## ScZrSi (P$\bar{6}$2m, no. 189)
DFT (r2SCAN) results
B$_0$: 110 GPa

## beta-TiIr (Pm$\bar{3}$m, no. 221)
DFT (r2SCAN) results
ΔE$_f$: -0.84 eV atom⁻¹

## Ag$_4$BiF$_7$ (C2/m, no. 12)
r²SCAN+rVV10 results
energy spacing of the two uppermost valence bands: 0.00 eV

## Rb$_2$BaH$_4$ (I$\bar{4}$2d, no. 122)
DFT (r2SCAN) results
energy above the hull (EAH): 29 meV atom⁻¹
E$_{coh}$: 2.23 eV atom⁻¹
mass density: 3.45 g cm⁻³

## YNb$_2$Ga$_2$ (I4/mmm, no. 139)
DFT (r2SCAN) results
imaginary dielectric function ε$_2$ (interband only) at 3 eV: 21
imaginary dielectric function ε$_2$ (interband only) at 5 eV: 8.0

## RaFeCl4 (I4122)
r²SCAN+U+rVV10 results
average volume per atom: 33.8 Å3/atom

## Y$_6$MgSi$_2$Se$_{14}$ (P3, no. 143)
hybrid DFT (HSE06) results
theoretical band gap E$_g$: 2.74 eV

## BaCuGe (Pnma, no. 62)
DFT (r2SCAN) results
unscreened plasma frequency: 2.31 eV
RMS Fermi velocity: 3.24 ×10⁵ m/s
resistivity–mean free path product (ρλ): 33.6 ×10⁻¹⁶ Ω m²
lowest free-carrier plasma energy: 0.93 eV
highest plasma frequency ω$_p$ in any direction: 3.75 eV
resistivity scaling figure of merit ρλ for the best axis: 13.3 ×10⁻¹⁶ Ω m²

## HfTiPd6 (P4/mmm)
DFT (r2SCAN) results
mean atoms-in-molecules (AIM) charge on Hf: 1.85 e
mean atoms-in-molecules (AIM) charge on Ti: 1.56 e
mean atoms-in-molecules (AIM) charge on Pd: -0.57 e

## NH$_4$ZnBr$_3$ (P1, no. 1)
r²SCAN+rVV10 results
nitrogen 2p occupation number per atom: 4.2
normalized first moment of the occupied N 2p projected density of states about the VBM: -8.06 eV
hydrogen 1s occupation number per atom: 0.5
normalized first moment of the occupied H 1s projected density of states about the VBM: -8.05 eV
zinc 3d occupation number per atom: 10
normalized first moment of the occupied Zn 3d projected density of states about the VBM: -5.52 eV

## Sc$_4$Pt$_2$In$_5$ (P2/m, no. 10)
DFT (r2SCAN) results
worst-axis resistivity scaling figure of merit ρ$_0$ × λ: 33.6 ×10⁻¹⁶ Ω m²

## TlP$_3$O$_9$ (Cc, no. 9)
DFT (r2SCAN) results
m*$_{DOS}$ (electrons): 1.0 m_e
CB effective density of states at room temperature: 2.5e+19 cm⁻³
energy distance from the lowest conduction band to the next: 0.53 eV
m$_h$: 5.5 m_e
m$_{dh}$*: 8.0 m_e
N$_V$ (300 K): 5.7e+20 cm⁻³

## Cs2Rb3NpO6 (C2/m)
hybrid DFT (HSE06) results
theoretical minimum direct energy gap: 3.25 eV
theoretical fundamental gap including spin–orbit effects: 2.90 eV
theoretical minimum direct band gap with spin-orbit coupling: 2.92 eV

## NaLiHfF$_6$ (P$\bar{3}$1c, no. 163)
r²SCAN shifted to the HSE06 gap results
long-wavelength index of refraction: 1.43
ε$_∞$: 2.06
optical constant n at 589 nm: 1.44
birefringence in the long-wavelength limit: 0.023
birefringence at a wavelength of 589 nm: 0.024
Abbe no.: 94

## Rb3Sr2UO6 (C2/m)
r²SCAN+U shifted to the HSE06 gap results
refractive index at 589 nm normal to the ab plane: 1.82
RI at 589 nm (along a): 1.86
refractive index n$_b$ at 589 nm: 1.86

## La$_3$MgIn$_{12}$ (P4/mmm, no. 123)
DFT (r2SCAN) results
La 5d partial density of states at the Fermi level per eV per La atom: 0.54
La 4f partial density of states at the Fermi level per eV per La atom: 0.13
In 5s partial density of states at the Fermi level per eV per In atom: 0.096
In 5p partial density of states at the Fermi level per eV per In atom: 0.29